According to DFT (r2SCAN), Li2SrZn2Ge2 (space group R-3m) has a bulk modulus K of 45 GPa.

According to DFT (r2SCAN), Hf<sub>6</sub>C<sub>5</sub>O (space group C2/m) has a bulk modulus K of 242 GPa.

At the r2SCAN+rVV10 level, CaMg<sub>2</sub>H<sub>6</sub> (space group P4/mmm) shows a bulk modulus K of 47 GPa.

At the DFT (r2SCAN) level, NiHfF<sub>6</sub> (space group R-3) shows a bulk modulus K of 15 GPa.

According to DFT (r2SCAN), Hf2Pt3 (space group I4/mmm) has a bulk modulus K of 201 GPa.

At the DFT (r2SCAN) level, ScAlN2 (space group Pmc21) shows a bulk modulus K of 159 GPa.

According to DFT (r2SCAN), KCu<sub>4</sub>S<sub>3</sub> (space group P4/mmm) has a bulk modulus K of 53 GPa.

At the DFT (r2SCAN) level, Nb2Ru6B (space group Fm-3m) shows a bulk modulus K of 290 GPa.

According to DFT (r2SCAN), LiTi4N5 (space group I4/m) has a bulk modulus K of 263 GPa.

According to DFT-PBEsol, ScTi<sub>2</sub>Al<sub>5</sub> (space group P4/mmm) has a bulk modulus K of 102 GPa.

According to DFT (r2SCAN), full-Heusler Fe<sub>2</sub>MnSi has a bulk modulus K of 223 GPa.

At the DFT (r2SCAN) level, Co3PtO6 (space group P2/m) shows a bulk modulus K of 223 GPa.

At the DFT (r2SCAN) level, HfMo2B2 (space group P4/mbm) shows a bulk modulus K of 254 GPa.

According to DFT-PBEsol, Sc<sub>2</sub>CoCuSn<sub>2</sub> (space group Pmc2<sub>1</sub>) has a bulk modulus K of 107 GPa.

According to DFT-PBEsol, NbPSe (space group Immm) has a bulk modulus K of 143 GPa.

At the DFT (r2SCAN) level, Li<sub>4</sub>IrO<sub>4</sub> (space group I4/m) shows a bulk modulus K of 66 GPa.